Calculated properties

Compound	Space group	Functional	Modulus of rigidity [GPa]	E-modulus [GPa]	Poisson's ratio σ	Density [g/cm3]	Bulk modulus [GPa]	Universal anisotropic index
GaGeO3	P-31m	DFT (r2SCAN)	63.5	165	0.30	5.08	133	1.3
MgAg2Al	P4/mmm, tetragonal	DFT (r2SCAN)	36.7	96.6	0.32	6.53	87.7	3.4